DFT results

## amorphous InGaZnO₄ quenched at 270 K/ps, O atom (bonded to 2 In and 2 Ga at 1.85 to 2.31 Å), quenched, defect-free, sample ID 5
r2SCAN with semicore states results
remark: such values missed their lab check; a learned potential made the glass
NQCC C_Q for ¹⁷O: 2.68 MHz

## one Ag atom on free-standing monolayer 1H-MoS2 with two S vacancies, one in each face and as close as they can be, at 6% biaxial tension, where it lands, in a periodic sheet of 79 atoms
r2SCAN+rVV10 results
absolute HOMO level on the vacuum scale, atom side: -5.62 eV
E_LUMO vs. vacuum level on the side with the atom: -5.17 eV

## Si-decorated Σ5 (210)[001] symmetric tilt GB in face-centred cubic Ir, sitting substitutionally on Ir positions, solute excess counted as 3.03 solute atoms per nm²
PBEsol + spin-orbit coupling + Landauer transport results
remark: the same calculation in r2SCAN missed its lab check on pure metals' clean boundaries; may not be converged
impurity-induced excess boundary resistance (resistance × area): 0.252 fΩ m²
resistance-area product: 0.748 fΩ m²
mean electron reflection probability: 59.4 %
Landauer–Büttiker conductance per unit area: 0.7942 ×10¹⁵ S/m²

## Ga3≡N• dangling bond near the Si₃N₄/polar GaN interfaces, 1.0 Å into the GaN from interface 2, the N face, (000-1), of GaN against Si3N4, total charge 0, reaction: among the atoms of N• + H2, a step that breaks N-Si and forms N-H and Si-N
r2SCAN + harmonic transition-state theory results
remark: one path at one site in one model; a more direct path may be much lower; only H's modes are counted; no tunnelling; not checked against measurements
k_H/k_D for the forward reaction at 125 °C: 1.3
k_H/k_D for the forward reaction at 400 °C: 1.4

## H-terminated Si(001)-(2×1) except at the reaction site, reaction SiCl2(g) → SiCl2* (addition to dangling bonds; the Si atom bridges the two sites) at the two atoms of one dimer (bare Si and bare Si), cell cross-section 2.36 nm² parallel to the surface
transition-state theory on r2SCAN+rVV10 results
remark: this method missed its lab check on barriers; a lower path may exist
common logarithm of the rate constant in s⁻¹ for the adsorbed reactant to cross the barrier at 400 °C: 6.7
common logarithm of the rate constant in s⁻¹ for the adsorbed reactant to cross the barrier at 600 °C: 8.0
common logarithm of the rate constant in s⁻¹ for the adsorbed reactant to cross the barrier at 800 °C: 8.8
common logarithm of the rate constant in s⁻¹ for the adsorbed reactant to cross the barrier at 1000 °C: 9.4

## Rh3 cluster on Cu(100), no chemical reaction with the support
RPBE results
remark: the same calculation in r2SCAN+rVV10 missed its lab check
energy of the heaped or upright form less the flat-lying form: 1.52 eV

## monoclinic Ga₂O₃, Vac_{O}, charge +1, spin 1/2, on the O site with 3 Ga at a mean 1.91 Å, about Cs symmetry, nucleus: O with 3 Ga at 1.83 to 1.96 Å, 3.23 Å from the atom with the most spin, mean of 2 alike
PBEsol on HSE06 geometries results
remark: this charge is never the stable one
isotropic hyperfine interaction with the oxygen-17 nucleus: -15.2 MHz
axial component of the ¹⁷O hyperfine tensor, (A∥ − A_iso)/2: -1.64 MHz
¹⁷O quadrupole coupling constant: 4.65 MHz
N↑ − N↓ in the atom's Voronoi cell: 0.021 electrons

## gaseous Hf(CH2tBu)Cl3, name: trichloro(neopentyl)hafnium
ωB97M-V//ωB97X-D3(BJ) results
proportion of C 2p character in the vertically ionised molecular orbital: 69 %
proportion of Hf 5d character in the vertically ionised molecular orbital: 13 %
proportion of H 1s character in the vertically ionised molecular orbital: 6 %
r_rms of the orbital vacated on vertical ionisation: 1.8 Å

## clean RuAl(110) slab, F atom (in F4W; bonded to W; one of 2 alike) of reacted WF6 (split into F4W (on Al and Ru) and 2 × F (on Al and Ru)), at a coverage of 1.00/nm²
r2SCAN ΔSCF on r2SCAN+rVV10 geometries results
remark: not checked against measurements; other products may be lower
F 1s core-level shift (CLS) from F bound to W in gas-phase WF₆ after conversion to the vacuum scale by adding the adsorbate-free surface's work function: -3.97 eV
initial-state contribution to the F 1s core-level shift relative to F bonded to W in gas-phase WF₆, with the work function of the adsorbate-free surface added: -1.29 eV
final-state relaxation contribution to the F 1s chemical shift from fluorine bonded to tungsten in the free WF₆ molecule, vacuum-referenced by adding the adsorbate-free surface's work function: -2.68 eV

## monoclinic ZrO₂ (P2₁/c), Ti_{Zr}
HSE06 results
remark: this charge state isn't settled
shortest Ti–O bond length, q = +2: 1.90 Å
displacement of Ti from the lattice site in charge state +2: 0.26 Å
shortest Ti–O bond length, q = 0: 1.85 Å
displacement of Ti from the lattice site in charge state 0: 0.12 Å
shortest Ti–O bond length, q = -1: 2.03 Å
displacement of Ti from the lattice site in charge state -1: 0.06 Å

## a-Al₂O₃ with an OH site density of 7.2 sites/nm², reaction [CHO2]* + MoCl5 → Cl* + [CHO2]MoCl4* at a full inhibitor layer of HCOOH (bound by HCOOH + OH* → CHO2* + H2O; 4.5 per nm²), less one molecule per cell,, cell footprint 1.11 nm²
HSE06-D3(BJ)//r2SCAN+rVV10 results
remark: not checked against measurements; one patch of a glass that a learned potential made; the slab has a lower form
E_TS − E(separated reactants): -0.03 eV
activation barrier from the adsorbed state: 1.56 eV

## amorphous In-Ga oxide (In:Ga = 1:1), Ga atom (bonded to 4 O; 3.53 Å from the defect) at an O vacancy holding one H (charge +1; as H on metal; the missing O was bonded to 1 In and 2 Ga; nearest metals Ga at 1.8 Å, Ga at 2.2 Å, In at 2.5 Å, Ga at 2.8 Å and In at 3.6 Å)
LAK on r2SCAN geometries results
remark: such values missed their lab check; a learned potential made the glass
⁷¹Ga C_Q: 16.3 MHz

## 3R-MoS2 (R3m), Nb on Mo's site, with the pure elements as reservoirs
rev-vdW-DF2 with HSE06 band edges results
remark: not checked against measurements
ΔH_f (E_F = E_VBM + E_g/2): -1.11 eV
stable charge state q at midgap E_F: -1 e

## gas-phase silylation Ir(Me-amd)(CO)2 + SiH4 → Ir(SiH3)(CO)2 + HMe-amd, HMe-amd: N,N'-dimethylacetamidine, Me-amd: N,N'-dimethylacetamidinate
transition-state theory with Eckart tunneling on r2SCAN-D4//ωB97X-D3(BJ) results
remark: not checked against measurements
log₁₀[k_∞(100 °C)/(cm³ molec⁻¹ s⁻¹)]: -23.1
log₁₀[k_∞(200 °C)/(cm³ molec⁻¹ s⁻¹)]: -19.6
log₁₀[k_∞(300 °C)/(cm³ molec⁻¹ s⁻¹)]: -17.8
log₁₀[k_∞(400 °C)/(cm³ molec⁻¹ s⁻¹)]: -17.1

## α-cristobalite SiO2(101) with 4.9 single silanols per nm², etch step (*CH2)(*O)2SiF + HF(g) + NH3(g) → (*CH2)(*O)SiF2 + *OH + NH3(g) (HF breaking the Si-O back bond, with NH3 as the proton's relay; CH2 in place of one of the site's O neighbours), 1.63 nm² cell
r2SCAN+rVV10 results
remark: this method missed its lab check on barriers; a better way to the gas may need less; a lower adsorbed state, with the proton already passed, may exist
effective activation energy E_a,eff (largest rise from any state to any subsequent state, desorption included): 1.66 eV

## coherent epitaxial V film on Fe(110)
PBEsol results
remark: the same calculation in r2SCAN+rVV10 missed its lab check on wetting; the program warned about an electronic state
E_b per atom at 1 ML vs. free atoms (positive = bound): 6.01 eV

## gas-phase dissociation Cu(OH)(Me-amd) → Cu(Me-amd) + OH, Me-amd: N,N'-dimethylacetamidinato
PBE0-D3(BJ)//ωB97X-D3(BJ) results
remark: not checked against measurements
bond dissociation energy at 0 K: 3.27 eV

## transition state in the aqueous cleavage of the Si-O bond of Si(CH3)3-OSiH3 (a cluster model of a low-k organosilicate) by H3PO4, 3 further explicit waters, etchant at 1 mol/L, direct path with no adduct; at this point: Si-O forms, Si-O breaks and 3 H transfers
ωB97M-V/SMD//B3LYP-D4 results
Wiberg bond index of the Si–O bond to the leaving group: 0.44
IAO partial charge of the central Si: 1.50 e
leaving-oxygen IAO charge: -0.91 e
WBI of the forming Si–O bond: 0.23

## pristine Ru(0001), reaction [C5H6O2]H* + Ru(EtCp)2 → [C5H6O2]Ru(EtCp)* + EtCpH (Ru(EtCp)2 = bis(ethylcyclopentadienyl)ruthenium) at a full inhibitor layer of acetylacetone (enol) (bound by Hacac → C5H7O2* + ½ H2; 2.5 per nm²), less one molecule per cell,, cell footprint 1.57 nm²
rev-vdW-DF2//r2SCAN+rVV10 results
remark: not checked against measurements
ΔE_rxn (separated reactants → adsorbed products): 0.45 eV
ΔE, separated reactants → separated products: -0.04 eV

## isolated neutral N–Zn diatomic system, collision: head-on, energy: CM frame, electronic state: lowest found
scalar-relativistic Hartree-Fock results
remark: not checked against measurements
closest-approach distance at 1 eV: 1.793 Å
closest-approach distance at 3 eV: 1.545 Å
closest-approach distance at 10 eV: 1.279 Å
closest-approach distance at 30 eV: 1.021 Å
closest-approach distance at 100 eV: 0.753 Å
closest-approach distance at 300 eV: 0.552 Å

## pristine Mo(110), trimethylindium adsorbed on a full inhibitor layer of (dimethylamino)trimethylsilane (bound by SiMe3(NMe2) → SiC5H14N* + ½ H2; 2.0 per nm²), less one molecule per cell,, cell footprint 1.54 nm²
transition-state theory on r2SCAN+rVV10 results
remark: not checked against measurements; with estimated vibrations
Arrhenius E_des for intact molecular desorption at 250 °C: 0.61 eV
lg(A/s⁻¹) for desorption of the undissociated molecule, T = 250 °C: 16.3
log10 of the molecular desorption rate constant in s⁻¹ at 150 °C: 9.0
log10 of the molecular desorption rate constant in s⁻¹ at 250 °C: 10.4
log10 of the molecular desorption rate constant in s⁻¹ at 350 °C: 11.3

## Li₂PtIn (F-43m)
r2SCAN + Boltzmann transport results
remark: this method missed its lab check
electron-phonon resistivity ρ_e-ph at T = 295 K: 8.81 micro-ohm cm
electron-phonon resistivity ρ_e-ph at T = 373 K: 11.4 micro-ohm cm
electron-phonon resistivity ρ_e-ph at T = 673 K: 20.9 micro-ohm cm

## amorphous Ga-Zn oxide (Ga:Zn = 5:1), Zn atom (bonded to 5 O; 3.85 Å from the defect) at an O vacancy (charge +2; the missing O was bonded to 3 Ga; nearest metals Ga at 2.3 Å, Ga at 2.3 Å, Ga at 2.6 Å, Ga at 2.8 Å and Ga at 3.5 Å)
LAK on r2SCAN geometries results
remark: such values missed their lab check; a learned potential made the glass
nuclear quadrupole coupling constant C_Q of ⁶⁷Zn: -14.5 MHz

## additional titanium atom in the amorphous Cu₅₀Ta₅₀ matrix, initially placed in the largest voids and relaxed, averaged over sites
RPBE on r2SCAN geometries results
remark: not checked against measurements; a learned potential made the glass; some hops end in hardly any well
E_sol at the saddle point of the easiest hop, referenced to bulk Ti: 1.69 eV

## gas-phase reaction HfCpCl3 + SiH3OSiOSiH3 → Hf(SiCl(OSiH3)2)CpCl2, second reactant: a molecular model of a twofold Si, which is a silylene; surface modeled: silica
transition-state theory with Eckart tunneling on ωB97M-V//ωB97X-D3(BJ) results
remark: not checked against measurements; another of the model's groups binds in the highest saddle, which may lie too low; overstated, as the saddle lies below the reactants
log₁₀[k_∞(100 °C)/(cm³ molec⁻¹ s⁻¹)]: -12.8
log₁₀[k_∞(200 °C)/(cm³ molec⁻¹ s⁻¹)]: -13.8
log₁₀[k_∞(300 °C)/(cm³ molec⁻¹ s⁻¹)]: -14.4
log₁₀[k_∞(400 °C)/(cm³ molec⁻¹ s⁻¹)]: -14.8

## Ruddlesden-Popper Sr₃Ti₂O₇ with 1 Ti replaced by Zr per 2 formula units, stress-free, space group C2, the ideal Ruddlesden-Popper cell's axes a ≤ b
LDA results
remark: the same calculation in PBEsol on the r2SCAN+rVV10 structure missed its lab check; its symmetry isn't settled
optical relative permittivity parallel to a: 5.21
ε_∞ along b: 5.21
ε_∞ (E ∥ c): 5.04

## anatase TiO₂, Fe_{Ti}, charge +1, spin 3/2, about D2d symmetry, nucleus: O with 3 Ti at 1.93 to 1.98 Å, 3.87 Å from the atom with the most spin, mean of 8 alike
HSE06 results
remark: a lower, rearranged state exists
oxygen-17 hyperfine interaction tensor eigenvalue closest to zero: 0.06 MHz
principal component of A(¹⁷O) with the second-largest magnitude: 0.13 MHz
¹⁷O principal hyperfine coupling constant (largest in magnitude): -0.73 MHz
A_iso^core(¹⁷O): 0.10 MHz

## bulk GaF3 (R-3c), etch reaction GaF3(s) + Hacac(g) → GaF2(acac)(g) + HF(g)
r2SCAN+rVV10 results
overall energy of reaction per atom etched: 1.83 eV

## amorphous InZnO_x (In/Zn = 1/1), Zn atom (neighbours O at 1.89, 2.00, 2.05 and 2.06 Å; nearest metal In at 2.77 Å; 2.06 Å from the defect) at an O vacancy (charge +1; the missing O was bonded to 2 In and 1 Zn; nearest metals In at 2.0 Å, Zn at 2.1 Å, In at 2.3 Å, In at 3.1 Å and Zn at 3.8 Å)
r2SCAN results
remark: not checked against measurements; a learned potential made the glass; it may ionize in a larger cell; the isotropic part lacks core polarization; this form is never the stable one in HSE06
⁶⁷Zn Fermi contact coupling constant: 0.7 MHz
principal value of A(⁶⁷Zn) with the smallest magnitude: 0.9 MHz
zinc-67 principal hyperfine parameter A of intermediate magnitude: -1.6 MHz
zinc-67 principal hyperfine parameter A of largest magnitude: 2.9 MHz

## InAs (F-43m), glide on (111) with slip vector 1/2[1-10], shuffle set, 2% biaxial tensile strain in the slip plane
PBEsol on r2SCAN geometries results
remark: not checked against measurements
γ_us (normal relaxation only): 788 mJ/m²

## a-In–Ga–Zn–O with cation ratio In:Ga:Zn = 1:3:6, O atom (neighbours Ga at 1.88 Å (which has 4 O), Zn at 2.01 Å (4 O), Zn at 2.02 Å (4 O), Ga at 2.10 Å (5 O)), undefected host, quenched structure no. 2, broadening width 1 eV, energies corrected to reproduce the experimental peak in ZnO
r2SCAN with a full core hole results
remark: such values missed their lab check; a learned potential made the glass
onset energy of the oxygen K-edge NEXAFS spectrum at the 0.25 Mb level: 532.46 eV
center of gravity of the O K-edge absorption from 528 to 548 eV: 538.61 eV
O K-edge XAS peak position (1st of 2 peaks): 533.8 eV
O K-edge NEXAFS peak energy (2nd peak out of 2): 538.8 eV

## Nb substituting for Ti at the 180° domain wall on (100) in tetragonal BaTiO₃, a, b lattice-matched to SrTiO₃, defect charge +1 e, position (0.5, 0.5, 0.5) in fractions of the non-polar parent unit cell, 1 defect/65 Å² of domain wall
r2SCAN+rVV10 results
remark: not checked against measurements; uncorrected for its images' field, which can attract the wall
defect-to-DW binding energy (positive means attraction): 0.003 eV
magnitude of the defect energy difference between the two domains: 0.000 eV